DFT results

Compound; Symmetry; Case; Theory; Remark; Result
GeSi3C3Sn; Amm2, #38; -; DFT-LDA; -; calculated band gap 0.00 eV
Sc2BiO; P4/nmm, #129; -; r²SCAN; -; E_form -2.02 eV/atom
Zn2ZrTi2SnO10; Cm, #8; -; HSE; -; E_form -2.51 eV/atom
Ti2RhNiSb2; R3m, #160; neutral Va_Ti (10-fold site), 24-atom supercell, elemental reference states; WC; doubtful: it includes the strain energy of another functional's geometry; E_f -0.15 eV
MgY2Ga2(100); P4/mbm, #127; film 7.3 angstroms in thickness; HSE; doubtful: it includes the strain energy of another functional's geometry; specific surface energy 1.42 J m⁻²
NiCu5(010); Amm2, #38; film 5.0 angstroms in thickness; HSE; -; WF 4.13 eV
Ca2Au4Zn3Ga; C222, #21; Ni_Au (site 3 of 3), 1 out of 12; MACE-MPA-0 (machine-learned potential); -; substitution energy E_sub 0.52 eV
PtAuAg2; P-6m2; -; EAM (force field); -; lowest zone-center optical phonon frequency (negative if imaginary) 37.16 cm-1